Within r²SCAN on HSE06 geometries, a tungsten interstitial defect in monoclinic HfO2 (charge +1, spin 1/2, about C1 symmetry, nucleus: Hf with 7 O at 2.07 to 2.31 Å and 1 W at 2.59 Å, 2.59 Å from the atom with the most spin) (remark: hardly checked against measurements for such a metal; the isotropic part lacks core polarization) is found to have an isotropic ¹⁷⁷Hf hyperfine coupling a of 2.22 MHz and an axial ¹⁷⁷Hf hyperfine coupling b (A∥ = a + 2b) of 1.27 MHz.
Within PBEsol on HSE06 geometries, a hydrogen interstitial defect in hafnon (HfSiO4) (charge 0, spin 1/2, about C2 symmetry, nucleus: Hf with 8 O at 2.11 to 2.29 Å, 2.87 Å from the atom with the most spin, mean of 2 alike) (remark: this charge is never the stable one; the isotropic part lacks core polarization) is found to have an isotropic ¹⁷⁷Hf hyperfine coupling a of -2.54 MHz and an axial ¹⁷⁷Hf hyperfine coupling b (A∥ = a + 2b) of -0.06 MHz.
Within DD-PBE0 on HSE06 geometries, C on O's site in HfZrO4 [Pc] (polar orthorhombic phase, Hf and Zr in alternate (001) planes, charge -1, spin 1/2, on the O site with 2 Hf and 2 Zr at a mean 2.19 Å, about C1 symmetry, nucleus: Hf with 7 O at 2.04 to 2.25 Å, 4.23 Å from the atom with the most spin) (remark: this charge is never the stable one; the isotropic part lacks core polarization) is found to have an isotropic ¹⁷⁷Hf hyperfine coupling a of 10.2 MHz and an axial ¹⁷⁷Hf hyperfine coupling b (A∥ = a + 2b) of 0.63 MHz.